SrAlGe (P-6m2) by r²SCAN => mean atomic volume 25 Å3/atom
LaSi2NbO8 (I-4m2) by LDA => mean atomic volume 12 Å3/atom